At the DFT-r2SCAN level, Cr3InS5 in #12 shows a density of 4.16 g/cm³. At the DFT-r2SCAN level, Mg2HfPd9 in P4/mmm shows a states at the Fermi level per eV per atom of its element (Hf 5d) of 0.53 and a states at the Fermi level per eV per atom of its element (Pd 4d) of 0.82. At the r²SCAN+rVV10 level, ZrGeTeSe3 in Cmc21 shows a nearest neighbours (Ge–Se) of 2.48 Å, a nearest neighbours (Te–Se) of 2.54 Å and a nearest neighbours (Zr–Se) of 2.76 Å. According to DFT-r2SCAN, Al2PdHf in #63 has a unscreened plasma energy of free electrons of 4.05 eV, a least unscreened plasma energy over polarisations of 3.72 eV, a lowest plasmon of 16.14 eV, a sunlight absorbed by an opaque piece of 45 %, a daylight through a 10 nm film of 22 % and a width of hyperbolic range of 0.00 eV. According to DFT-r2SCAN, RhLa2Ca2 in #123 has a reflectance (450 nm) of 46 %, a reflectance (550 nm) of 54 %, a reflectance (633 nm) of 62 % and a reflectance (650 nm) of 61 %. According to DFT-r2SCAN, AgPt6Cr in #123 has a mean Bader charge (Cr) of 1.24 e, a mean Bader charge (Pt) of -0.26 e and a mean Bader charge (Ag) of 0.31 e. According to DFT-r2SCAN, LaYSc4 in Cmcm has an elastic constant (C44) of 39.2 GPa, an elastic constant (C55) of 20.0 GPa and an elastic constant (C66) of 19.5 GPa. According to DFT-r2SCAN, K2NaP in P63/mmc has a r2SCAN gap without the coupling of 0.85 eV.